DFT results

## c-[C(CH2)CHCHCHCHCH]* + O* → c-[C(CH)CHCHCHCHCH]* + OH* on Mo(110)
optB88-vdW//rev-vdW-DF2 results
remark: not checked against measurements
reaction energy (each species adsorbed separately): 1.03 eV

## the reaction NH3* + O* → NH2* + OH* on Ru(10-15) precovered with 8.9 O per nm², 1.35 nm² cell
rev-vdW-DF2 results
remark: not checked against measurements; the layer rearranges into a higher form than its reference, and a lower one may exist; the search may have missed a lower arrangement of the layer
reaction energy (each species adsorbed separately): -0.05 eV

## methylated amorphous SiO2 with 2.8 × 10¹⁴ Si-CH3/cm² and 1.4 × 10¹⁴ OH/cm² (SiOCH model), reaction O-H* + Ru(EtCp)(NC4H4) → O-Ru(EtCp)* + pyrrole (Ru(EtCp)(NC4H4) = (ethylcyclopentadienyl)(pyrrolyl)ruthenium) at a full inhibitor layer of acetic acid (bound by AcOH + OH* → C2H3O2* + H2O; 0.7 per nm²), surface cell area 1.45 nm²
rev-vdW-DF2//r2SCAN+rVV10 results
remark: not checked against measurements; one patch of a glass that a learned potential made; the slab may have a lower form
reaction energy (from the separated reactants to the adsorbed products): 0.49 eV
reaction energy (from the separated reactants to the separated products): 1.44 eV